{"compound": "CdHg₂S₂Se", "space_group": "Cmc2₁", "system": "at 4.5 GPa", "method": "GAM", "volume per atom [Å³ per atom]": 27}